{"compound": "cubic OsAl", "space_group": "Pm-3m", "system": "substrate-free layer, 0.75 nm thick, parallel to the (100) plane, 5-atomic-layer slab with two Al-terminated surfaces", "method": "RPBE on rescaled r2SCAN geometries", "density of states at the Fermi level [states/(eV atom)]": 0.270}
{"compound": "TiN", "space_group": "Fm-3m", "system": "free-standing 1.06 nm thick (100) film, 5 atomic layers, with 5.6 N atoms/nm² adsorbed in an ordered layer on the top face, 300 K, current along [001]", "method": "DFT (r2SCAN)", "remark": "not checked against measurements; the adsorbed layer is unstable against desorbing as molecules", "G_ball/W [G₀/nm]": 13.5, "G_ballistic/A [×10¹⁵ S/m²]": 0.990, "per-area ballistic conductance ratio (G/A)/(G/A)_bulk": 0.880, "conductivity relative to bulk at the same constant relaxation time": 0.725, "ballistic conductance normalized to the clean-film value in the same crystallographic direction": 0.840}
{"compound": "BN", "space_group": "F-43m", "system": "Zn on B's site, charge 0, spin 1/2, about C3v symmetry, nucleus: Zn with 4 N at 1.80 to 1.86 Å, part of the defect, 1.86 Å from the atom with the most spin", "method": "PBEsol on HSE06 geometries", "remark": "the isotropic part lacks core polarization", "isotropic hyperfine coupling constant of ⁶⁷Zn [MHz]": -13.4, "⁶⁷Zn dipolar hyperfine coupling T (A∥ = a_iso + 2T) [MHz]": 13.9}
{"compound": "Nb", "space_group": "Im-3m", "system": "F trapped at a vacancy, vacancies in equilibrium, under 1 bar each of HF and H2, if no compound forms", "method": "RPBE on rescaled r2SCAN geometries", "remark": "not checked against measurements", "base-10 logarithm of the solid solubility of fluorine at 100 °C in atoms per matrix atom": -33.0, "base-10 logarithm of the solid solubility of fluorine at 400 °C in atoms per matrix atom": -19.8, "base-10 logarithm of the solid solubility of fluorine at 800 °C in atoms per matrix atom": -13.7}
{"compound": "NbSi2", "space_group": "P6222", "system": "O migration by the interstitial mechanism", "method": "r2SCAN+rVV10 on rescaled r2SCAN geometries", "remark": "not checked against measurements; reaching this path from the most stable site may cost more", "classical energy barrier to three-dimensional migration (no ZPE) [eV]": 0.89, "migration energy Em for three-dimensional diffusion including r2SCAN ZPE [eV]": 0.87}
{"compound": "uncovered β-Ga2O3 (010) surface", "system": "ordered monolayer of the sulfonic acid C12H26O3S (R-SO3H → RSO3* + H*, R = dodecyl, H* on a surface anion), surface density 1.46 molecules per nm², 1 in each cell", "method": "BEEF-vdW on rev-vdW-DF2 geometries", "remark": "this kind of calculation missed its lab check; such changes were mostly too negative", "vacuum level shift ΔE_vac on coating, excluding band bending [eV]": -0.63}
{"compound": "a-InGaZnO (In:Ga:Zn = 4:1:1)", "system": "Zn atom (with a share of the trapped electrons; neighbours O at 1.93, 1.94 and 2.15 Å; nearest metal In at 2.64 Å; 1.76 Å from the defect) at an O vacancy with one H 3.6 Å away (charge -1; as H on metal; the missing O was bonded to 2 In, 1 Ga and 1 Zn; the metals nearest to the vacant site are Zn at 1.8 Å, In at 1.8 Å, Zn at 2.5 Å, In at 2.7 Å and In at 3.5 Å)", "method": "DFT (r2SCAN)", "remark": "such values missed their lab check; a learned potential made the glass; it may ionize in a larger cell; metals trap two of the electrons, and in HSE06 such forms are almost never as stable as charge +1", "⁶⁷Zn C_Q [MHz]": 23.3, "ηQ": 0.42}
{"compound": "first-order saddle point on the gas-phase ligand-exchange pathway from WO2Cl2 + Ga(CH3)3 to WO2(CH3)Cl + Ga(CH3)2Cl", "system": "via the spin-singlet route", "method": "ωB97X-D3(BJ)", "length of the W-Cl bond being cleaved [Å]": 2.31, "breaking-bond W-Cl MBO": 1.03, "length of the Ga-C bond being cleaved [Å]": 2.57, "breaking-bond Ga-C MBO": 0.18, "W-C distance (forming bond) [Å]": 2.25, "Mayer bond order of the forming W-C bond": 0.89}
{"compound": "Si", "space_group": "Fd-3m", "system": "interstitial W at the 90° Shockley partial, Burgers vector 1/6⟨112⟩, line along ⟨110⟩, glide plane (111), core structure: glide set, with the single-period reconstruction, one defect per 15.4 Å of line", "method": "DFT (r2SCAN)", "shortest interatomic distance to W at the core in charge state 0 [Å]": 2.35, "Löwdin charge on W at the dislocation core in charge state 0 [e]": 0.09, "separation between the most favourable binding site and the centre of the dislocation core in charge state 0 [Å]": 1.0, "excess Voronoi volume, in the undecorated dislocation core, of the lowest-energy site for defect charge 0 [%]": 2.1}
{"compound": "CuAl2", "space_group": "I4/mcm", "system": "randomly placed Ti atoms on Al sites, 6.2 per 100 lattice sites, or 9% of the Al sites", "method": "r2SCAN on PBEsol geometries", "estimated relative weight of Cu states in the Fermi-level PDOS [%]": 37, "estimated relative weight of Al states in the Fermi-level PDOS [%]": 24, "estimated relative weight of Ti states in the Fermi-level PDOS [%]": 39}
{"compound": "wurtzite GaN", "space_group": "P6_3mc", "system": "B on the Ga site complexed with a F interstitial defect, charge -1, C3v symmetry, local vibrational mode: the 5th highest of 7, 2-fold degenerate", "method": "DFT (r2SCAN)", "remark": "may lie within the host's longitudinal optical band", "harmonic wavenumber [cm⁻¹]": 761, "harmonic vibrational frequency with the defect's ¹¹B replaced by ¹⁰B [cm⁻¹]": 777}
{"compound": "amorphous In-Ga-Zn oxide (In:Ga:Zn = 3:2:1)", "system": "Zn atom (bonded to 4 O; 3.15 Å from the defect) at an O vacancy holding one H (charge -1; as H on metal; the missing O was bonded to 1 In, 2 Ga and 1 Zn; nearest metals Ga at 1.8 Å, Ga at 2.2 Å, In at 2.5 Å, Ga at 3.0 Å and Zn at 3.2 Å)", "method": "DFT (r2SCAN)", "remark": "such values missed their lab check; a learned potential made the glass; it may ionize in a larger cell; metals trap two of the electrons, and in HSE06 such forms are almost never as stable as charge +1; includes a lasting rearrangement of the glass", "⁶⁷Zn C_Q [MHz]": 35.6, "ηQ": 0.61}
{"compound": "a bilayer of GaSe-type Ga2SeTe (Se-Ga-Ga-Te from the bottom) on SnSe2 in AbC BccB stacking", "system": "sites lettered from the bottom, anions in capitals, strained to a common lattice", "method": "rev-vdW-DF2", "remark": "not checked against measurements; rough, as the gap is nearly or fully closed; sensitive to the choice of valence shells", "energy relative to AbC AbbA stacking [meV per unit cell]": 13.11, "d_int (distance between the layers' facing atomic planes) [Å]": 3.114}
{"compound": "gas-phase protolysis Nb((CH3)3CN)(N(CH3)2)3 + CH3OH → Nb((CH3)3CN)(N(CH3)2)2(CH3O) + HN(CH3)2", "method": "ωB97X-D3(BJ)", "bond length r(Nb–N) (reactant 1, reacting bond) [Å]": 2.00, "Mayer bond order of the reacting Nb-N bond in the first reactant": 0.85, "Hirshfeld charge q_Nb in reactant 1 [e]": 0.78, "r(H-O) for the reacting bond of reactant 2 [Å]": 0.96, "Mayer bond order of the reacting H-O bond in the second reactant": 0.98}
{"compound": "cubic W", "space_group": "Im-3m", "system": "Mo impurity on the (110) surface, (5 4 -1) vicinal without reconstruction, Mo adatoms on 11.6 Å wide terraces separated by steps running along [1-11], Mo–Mo spacing 8.2 Å parallel to the steps", "method": "RPBE on rescaled PBEsol geometries", "magnetic moment on the Mo atom [μB]": 0.0}
{"compound": "gas-phase dissociation Ru(NH2)(hfac)(CO)2⁺ → Ru(NH2)(hfac)(CO) + CO⁺", "system": "hfac: hexafluoroacetylacetonato", "method": "ωB97M-V//ωB97X-D3(BJ)", "remark": "not checked against measurements; a ground state's spin is unsure", "dissociation energy at 0 K [eV]": 7.61}